Computed values

[PBE+D3(BJ)] 2H-Se2W (P6_3/mmc, No. 194), (0001) biaxial strain, ε = +1.2%: calculated smallest direct gap = 1.415 eV [expt.: unstrained Se2W (2H, P63/mmc): smallest direct gap = 1.78 eV (single crystal, 117 K, A exciton series limit, n = 2 to 5, thickness above 200 nm, exciton absorption series)]
[LDA] YPbPI2 (P-6m2), at 2 GPa: calculated smallest direct gap = 0.568 eV
[HSE06@PBE] F6InKRb2 (Fm-3m, No. 225), (001) biaxial strain, ε = +2.4%: calculated smallest direct gap = 7.620 eV
[PBE] KBiO2 (R-3m): calculated smallest direct gap = 1.757 eV